Simulation summary

gaseous WO3, name: tungsten trioxide by r²SCAN-D4//ωB97X-D3(BJ) (remark: not checked against measurements) -> IE_v 11.06 eV, adiabatic ionisation energy 10.87 eV, EA_v 3.24 eV, electron affinity E(optimized neutral) − E(optimized anion) 3.39 eV, negative-ion vertical detachment energy 3.86 eV
Si adatom on the Pd/Si-terminated (10-10) surface of Fe2P-type Pd2Si, ideal surface with the energetically preferred termination by r²SCAN + transition-state theory with r²SCAN vibrations (remark: this method missed its lab check on pure metals' adatoms; the vibrations may not be converged with the k-points; the crystal distorts easily, so it may depend on the cell; may be far off, as the crystal is nearly unstable) -> log10 of the defect diffusion coefficient along [001] in cm²/s at 300 °C -9.1, decimal logarithm of the thickness-weighted surface mass diffusivity δD in cm³/s at 100 °C, [001] direction, in the stoichiometric crystal -31.5, decimal logarithm of the thickness-weighted surface mass diffusivity δD in cm³/s at 300 °C, [001] direction, in the stoichiometric crystal -24.2, decimal logarithm of the thickness-weighted surface mass diffusivity δD in cm³/s at 400 °C, [001] direction, in the stoichiometric crystal -22.3
HfO2 (Pca2₁) doped with Te at 6.25% of the cation sublattice, unstressed, disorder represented by a single Hf30Te2O64 quasirandom cell by r²SCAN+rVV10 (remark: not checked against measurements) -> a 5.256 angstrom, unit-cell edge b 5.036 angstrom, c 5.055 angstrom
Pca2_1 ZrO2:(Y,Ge) with 12.5% Y and 6.25% Ge on the cation sublattice and 3.12% charge-compensating V_O on the O sublattice, unstressed, disorder represented by a single Zr26Y4Ge2O62 quasirandom cell by PBEsol (remark: not checked against measurements) -> Hill bulk modulus, BH 182 GPa, modulus of rigidity (Hill average) 77 GPa
amorphous In-Zn oxide (In:Zn = 1:1), O atom (of a hydroxyl; neighbours Zn at 2.01 Å (which has 4 O), In at 2.15 Å (5 O), In at 2.23 Å (7 O); H at 0.997 Å; 1.0 Å from the defect) at interstitial H (charge -1; as a hydroxyl; nearest metals Zn at 2.4 Å, Zn at 2.5 Å, In at 2.5 Å, In at 2.6 Å and In at 2.7 Å) by r²SCAN ΔSCF (remark: a learned potential made the glass; it may ionize in a larger cell; metals trap two of the electrons, and in HSE06 such forms are almost never as stable as charge +1; includes a lasting rearrangement of the glass; without the cell's charged background, about 0.2 eV higher per unit of positive charge) -> O 1s XPS binding energy shift vs. the mean over O atoms in the defect-free film 1.23 eV
InGaZnO4 (amorphous, quench rate = 3 K/ps), O atom (bonded to 1 In and 2 Ga; 3.57 Å from the defect) at an O vacancy holding one H (charge +1; as H on metal; the missing O was bonded to 1 In and 2 Ga; nearest metals Ga at 1.5 Å, Ga at 2.0 Å, In at 2.5 Å, In at 3.2 Å and Ga at 3.6 Å) by HSE06 on r²SCAN geometries (remark: such values missed their lab check; a learned potential made the glass; includes a lasting rearrangement of the glass) -> ¹⁷O quadrupole coupling constant (C_Q) 5.10 MHz
aqueous conversion of [Fe(C2H7NO)(H2O)4]²⁺ (octahedral, quintet, ligand bound by 1 alcohol OH and 1 amine N, protonated at coordinated alcohol O) to [Fe(C2H7NO)(H2O)5]²⁺ (octahedral, quintet, ligand bound by 1 alcohol OH, protonated at coordinated alcohol O), balanced by liquid water; ligand, in any protonation state: ethanolamine by PBE0-D3(BJ)/SMD//B3LYP-D4 with no outer waters (remark: not checked against measurements) -> standard Gibbs energy change (ΔG°, 25 °C) 20.6 kJ mol⁻¹
dissociation step *WO(OH)Cl2 → *WOCl2 + *OH on the (110) facet of W by RPBE//rev-vdW-DF2 (remark: this method puts whole depositions too far uphill) -> reaction energy E_rxn, non-interacting separate adsorbates -0.01 eV
Nb + Sn system (two neutral atoms in free space), lowest-energy state found, separate α and β spatial orbitals by scalar-relativistic Hartree-Fock (remark: unlike r2SCAN's) -> excess of α over β electrons at an interatomic distance of 0.45 Å 5
clean Ru(0001) surface, C atom (bonded to H and 2 C, and to Ru of the surface) of intact adsorbed hexafluoroacetylacetone (enol), adsorbate coverage of 0.99 per nm² by r²SCAN ΔSCF on r²SCAN+rVV10 geometries (remark: its lab check passed, but had no case like this) -> EB(C 1s) (EF = 0, calibrated to one experimental line) 284.34 eV
F-terminated bixbyite Y2O3(111) (3.1 F nm⁻²), reaction Y* + F* + HCl(g) → YCl* + HF(g) at a top Y atom (originally bonded to 3 O and 3 F), surface unit cell of 1.94 nm² by r²SCAN+rVV10 (remark: not checked against measurements) -> ligand-uptake reaction energy -0.01 eV
gas-phase reaction TiF4(PH3) → TiF4 + PH3 by ωB97M-V//PBE0-D3(BJ) (remark: not checked against measurements) -> ΔH_diss(298 K) of the bond 17.3 kJ mol⁻¹, reaction Gibbs free energy at 298 K and 1 bar -19 kJ mol⁻¹, reaction Gibbs free energy at 500 K and 1 bar -45 kJ mol⁻¹, reaction Gibbs free energy at 700 K and 1 bar -70 kJ mol⁻¹
an interstitial O2 molecule in amorphous In-Ga oxide (In:Ga = 2:1), at a site beside a void where it rests at charge 0 as a triplet O2 molecule, with O bonded to no metal, and O bonded to In at 2.62 Å by HSE06 (relaxed in HSE06) (remark: a learned potential made the glass; not checked against measurements, and a related check on crystals missed; one site in one model; the glass itself moved as HSE06 relaxed it) -> effective Hubbard correlation energy U of the defect -0.04 eV
pristine RuAl(110), Si atom (in H4NSi3; bonded to H and N, and to 2 Ru and 2 Al of the surface) of reacted trisilylamine (split into H4NSi3 (on Al and Ru) and 5 × H (on Ru)), adsorbate coverage of 1.00 per nm² by RPBE ΔSCF on r²SCAN+rVV10 geometries (remark: not checked against measurements; other products may be lower) -> Si 2p3/2 XPS chemical shift vs. Si bonded to 3 H and N in the free SiH3(NSi2H6) molecule, corrected by adding the work function of the surface without the adsorbate -3.00 eV
gas-phase ligand-exchange reaction SiHCl3 + Al(CH3)3 → SiCl3CH3 + AlH(CH3)2 by r²SCAN-D4//ωB97X-D3(BJ) (remark: not checked against measurements) -> 298 K reaction enthalpy -18.3 kJ mol⁻¹
dissociation step *Mo(CO)3 → *Mo(CO)2 + *CO on the (111) facet of Mo by optB88-vdW//rev-vdW-DF2 (remark: the same calculation in rev-vdW-DF2 missed its lab check) -> forward activation barrier from the adsorbed reactant 0.32 eV
Cu substituting for one Al atom at a depth of 1.1 Å in Al-terminated Al3Ta(110) by rev-vdW-DF2 -> height of the copper atom over the uppermost atoms of the pristine surface -1.00 angstrom, Cu displacement from the ideal lattice site 0.05 angstrom, shortest d(Cu–Al) 2.62 angstrom, shortest d(Cu–Ta) 2.78 angstrom, Cu Bader charge -0.73 e, maximum host-atom displacement Δr_max 0.11 angstrom
diamond cubic elemental silicon, Mg on a lattice site, charge +1, spin 3/2, about Td symmetry, nucleus: Si with 4 Si at 2.35 to 2.36 Å, 7.73 Å from the atom with the most spin, mean of 12 alike by r²SCAN on HSE06 geometries (remark: a mean over unlike nuclei or directions) -> Voronoi spin population of the atom 0.016 electrons
unimolecular decomposition PtBr4⁻ → Br + PtBr3⁻ in vacuum by ωB97M-V//ωB97X-D3(BJ) (remark: not checked against measurements) -> reaction energy for dissociation at 0 K 2.09 eV
rhombohedral germanium(II) telluride, Al substitutional on Ge, μi = μi(pure element) for every species by r²SCAN+rVV10 with HSE06 band edges (remark: not checked against measurements) -> defect formation energy E^f for a mid-gap Fermi level -0.16 eV, most stable charge state with the Fermi level at midgap 0.00 e
Al0.25Ga0.75N(0001)–Al2O3 interface structure, O atom (bonded to 3 Al at 1.71 to 1.87 Å; 2.9 Å from the defect's centre; 5.1 Å into the amorphous Al2O3 from the interface at the Ga face (0001) of Al0.25Ga0.75N) at an O vacancy (charge +2; 4.8 Å into the amorphous Al2O3 from the interface at the Ga face (0001) of Al0.25Ga0.75N) in a stack by PBEsol ΔSCF on HSE06 geometries (remark: atoms' shifts narrowly missed their lab check; one small model of the interface; the glass has partly ordered; includes a wider rearrangement of the stack) -> ΔEB(O 1s) relative to the same atom in the defect-free system 1.39 eV, O 1s initial-state shift referenced to the same atom without the defect 1.15 eV, core-hole screening contribution to the O 1s shift with respect to the same atom in the absence of the defect 0.24 eV
*CH3N(CH3)CH2CN(CH3)CH3 → *CH3N(CH2)CH2CN(CH3)CH3 + *H over Co(0001) by rev-vdW-DF2 -> carbon-hydrogen distance in the activated complex (bond being broken) 1.50 angstrom, transition-state imaginary-mode wavenumber with immobile slab atoms, sign dropped 961 cm-1, q_Bader(ads) at the TS -0.58 e, ZPE correction to the forward barrier -0.18 eV
gas-phase dissociative electron attachment e⁻ + SnH3Et → SnH3⁻ + C2H5 by r²SCAN-D4//ωB97X-D3(BJ) (remark: not checked against measurements) -> thermodynamic energy threshold E_thr at 0 K 0.60 eV
N on S's site in free-standing monolayer 1T-ZrS2 by r²SCAN+rVV10+SOC (remark: such values missed their lab check) -> E(2+/+) - E_VBM -0.35 eV, E_CBM - E(2+/+) 1.84 eV, (+2/+1) charge transition level relative to the vacuum level -7.10 eV, E(+/-) - E_VBM -0.07 eV, E_CBM - E(+/-) 1.56 eV, (+1/-1) charge transition level relative to the vacuum level -6.82 eV